compound	space group	case	theory	remark	result
bare (0001) surface of α-Al2O3	-	C atom (bonded to 3 H and N; one of 4 alike) of intact adsorbed SiH2(NMe2)2, at a coverage of 0.73/nm²	HSE06 ΔSCF on r2SCAN+rVV10 geometries	its lab check passed, but had no case like this; partly dissociated, with a bond stretched by over 18%; a bond of the surface opens	C 1s core ionization energy (relative to the vacuum level of the surface with no adsorbate, calibrated using one experimental peak) 290.76 eV
clean Si(001)-(2×1) surface	-	band of the rock of AsH2 bonded to Ge (one mode per cell) at the reacting site after the step AsH3(g) → AsH2* + H* (at neighbouring atoms of two dimers in one row (bare Ge and bare Ge)), cell area 2.4 nm²	r2SCAN+rVV10	not checked against measurements; the product may have lower forms	IR intensity per cell from the dynamic dipole normal to the surface 2.6 km/mol
zinc-blende ZnSe	F-43m	F on Se's site, charge +1, F relaxed off the site, no free-carrier scattering, 1e20 defects/cm³	PBEsol (partly with r2SCAN force constants) + T-matrix and Boltzmann transport	the same calculation in r2SCAN missed its lab check on dopants that give free carriers; the defect's scattering is probably a little low; rough, as a distortion around the defect is nearly unstable	κL (300 K, defect IFC perturbation only) 8.47 W/m·K
an extra Ge atom in amorphous Si2N2O	-	charge +2, Fermi level at mid-gap, mean over cells' lowest sites	r²SCAN	not checked against measurements; a learned potential made the glass; the guest binds to a flaw of the glass in some cells	solution energy referenced to bulk Ge 3.32 eV; solution energy relative to an isolated Ge atom -0.56 eV
monoclinic Ga2O3	-	vacancy–Li defect pair (VO–LiGa), charge 0, on the O site with 3 Ga at 1.84 to 1.94 Å and the Ga site with 4 O at 1.84 to 1.87 Å, atom: Ga with 5 O at 1.89 to 2.03 Å, 2.2 Å from the defect	r2SCAN ΔSCF	such values missed their lab check, which had only other elements	Ga 2p XPS chemical shift vs. the equivalent site in the defect-free crystal 0.65 eV; Ga 2p core-level binding energy shift relative to the average over Ga sites in the perfect crystal 0.60 eV; initial-state term of ΔEB(Ga 2p) (defective minus perfect crystal, same site) 0.72 eV; ΔEB(Ga 2p) due to final-state effects (vs. the same site in the pristine host) -0.07 eV
Cu substituting for Ni at the coincidence interface of NiAl(110) with Ta-terminated WC-type TaN(0001)	-	minimum-energy site, areal solute density 1/1.51 nm⁻², commensurate 13:20 surface cells, θ = 16.1°, ε(TaN) = 1.5%, -0.6%	r²SCAN	an idealized interface, with no sites tried inside the TaN	shortest Cu–Al interatomic distance involving the solute 2.48 Å; shortest Cu–Ni interatomic distance involving the solute 2.50 Å; shortest Cu–Ta interatomic distance involving the solute 2.74 Å; on-site moment of the Cu solute by Hirshfeld population analysis 0.00 μB; atomic volume of the Cu solute (Voronoi) 13.3 Å^3
amorphous SiO2 containing one OH for every six silicon atoms (simulated as Si36O75H6)	-	reaction Si-OH + H2S → Si-SH + H2O of one molecule with one Si-OH bond, cleavage of one 1.61 Å bond chosen for a low-lying transition state, between an attacked Si bonded to 4 O and a leaving O bonded to 1 H and 1 Si with a bond angle of 125°	rev-vdW-DF2 on r2SCAN+rVV10 geometries	the same calculation in r2SCAN+rVV10 missed its lab check on reaction energies; the glass is a bond-switching model	ΔEr (free gas + empty glass → reacted glass + free gaseous byproduct, < 0 if favorable) 0.76 eV
Cu	Fm-3m	adsorbed atomic Br on the (111) surface, unreconstructed, with the A step (close-packed, with a square microfacet), on the vicinal (557) surface with terraces 12.4 Å wide, one Br per 7.6 Å of step, with Br in the terrace's middle, in an hcp hollow, bonded to 3 Cu of the terrace	RPBE on rescaled PBEsol geometries	not checked against measurements	E − E(most stable terrace site) 0.03 eV